Simulation summary

| crystal | case | method | remark | ¹¹⁵In isotropic hyperfine constant [MHz] | axial hyperfine parameter b for indium-115 (with A∥ = a + 2b) [MHz] |
|---|---|---|---|---|---|
| c-In2O3 | Si-Mg pair (SiIn–MgIn), charge +1, spin 1/2, on the In site with 6 O at a mean 2.18 Å and the In site with 6 O at a mean 2.19 Å, about C1 symmetry, nucleus: In with 6 O at 2.13 to 2.34 Å, 2.13 Å from the atom with the most spin | HSE | a lower, rearranged state exists; the isotropic part lacks core polarization | -126 | -2.80 |